1. amorphous-phase Ga2O3, O atom (neighbours Ga at 1.84 Å (which has 4 O), Ga at 1.85 Å (4 O), Ga at 2.11 Å (6 O); 3.77 Å from the defect) at an O vacancy (charge +2; the missing O was bonded to 3 Ga; nearest metals Ga at 1.6 Å, Ga at 2.5 Å, Ga at 2.7 Å, Ga at 3.2 Å and Ga at 3.3 Å), spectral broadening 1 eV, measured ZnO peak used as the energy calibration standard: LAK with a full core hole on r2SCAN geometries (remark: such values missed their lab check; a learned potential made the glass) onset of the O K-edge absorption (where the cross-section reaches 0.25 Mb) 532.14 eV, centroid of the O K-edge absorption (over 528 to 548 eV) 538.60 eV, peak energy of the O K-edge absorption (1st of 4 peaks) 534.4 eV, peak energy of the O K-edge absorption (2nd of 4 peaks) 536.6 eV, peak energy of the O K-edge absorption (3rd of 4 peaks) 539.2 eV, peak energy of the O K-edge absorption (4th of 4 peaks) 543.2 eV